Calculated properties

Task: estimate the transition-state theory on HSE06-D3(BJ)//r²SCAN+rVV10 with a CCSD(T) cluster correction result for the reaction GaCH3(g) + H* → GaH(CH3)* (insertion in a surface bond) at a surface Si atom on H-covered Si(110) (1.25 nm² cell) (remark: not checked against measurements).
Answer: log10 of the first-order rate constant in s⁻¹ for barrier crossing from the adsorbed state at 800 °C 8.3 and log10 of the first-order rate constant in s⁻¹ for barrier crossing from the adsorbed state at 1000 °C 8.9

Task: estimate the transition-state theory on HSE06-D3(BJ)//r²SCAN+rVV10 result for the reaction GaCl3(g) + H* → GaCl2* + HCl(g) (exchange with a surface group; the two bonds swap partners) at a surface Ge atom next to Si on H-covered Si(001)-2×1 (2.36 nm² cell) (remark: not checked against measurements).
Answer: log₁₀ of the first-order rate constant for reaction from the adsorbed state, in s⁻¹, at 800 °C 8.3 and log₁₀ of the first-order rate constant for reaction from the adsorbed state, in s⁻¹, at 1000 °C 9.0